compound  symmetry  case  method  remark  result  expt.
La4S5O  Cm  -  DFT (PBEsol)  -  computed band gap 2.02 eV  -
BaSrF2Cl2  No. 74  +1.5% uniaxial strain along [001], other dimensions held  DFT (PBE)  -  hole mass (harmonic mean over directions) 1.589 m_e; energy relative to the unstrained cell 0.600 meV/atom; uniaxial stress, positive in tension 0.797 GPa  -
hexagonal-diamond Ge  -  -  GFN1-xTB (tight binding)  -  lowest optical phonon at the zone centre (negative if imaginary) 48.31 cm⁻¹  -
cubic CsPbF3  -  -  DFT-LDA  -  hole mass (harmonic mean over directions) 0.324 m_e  -
MgY2NiCd  No. 65  on the lattice of MgY2NiCu  optB86b-vdW  -  density of states within about 0.2 eV of the Fermi level 0.904 states/eV per atom  -
Hf3Nb5N8  No. 42  -3% biaxial strain in the (001) plane  DFT (PBEsol)  doubtful: the average over energy may be far from the value at the Fermi level itself, and can even change the other way  density of states within about 0.4 eV of the Fermi level 0.325 states/eV per atom  -
BaBF4I  No. 216  -  PET-MAD-S 1.6 (machine-learned potential)  -  volume 18.7 Å³/atom  -
MnVCS  No. 156  -1.2% biaxial strain in the (0001) plane  DFT (PBE)  -  net magnetic moment 0.42 μB/atom  -
ordered Sc0.5In0.5N  No. 12  -1.5% biaxial strain in the (001) plane  DFT (PBEsol)  -  hole mass (harmonic mean over directions) 0.528 m_e; energy relative to the unstrained cell 6.476 meV/atom; mean in-plane stress, positive in tension -6.001 GPa  -
Ti  P6/mmm  +1% uniaxial strain along [11-20], other dimensions held  DFT-LDA  -  computed band gap 0.00 eV  unstrained Ti (hexagonal): band gap = 0 eV (a metal, no gap)
Co3NiAl4  No. 146  -  DFT (PBE)  -  density of states within about 0.2 eV of the Fermi level 0.768 states/eV per atom  -
In3GaAl2N6  No. 156  +1% biaxial strain in the (10-10) plane  DFT-LDA  -  computed smallest direct gap 0.180 eV  -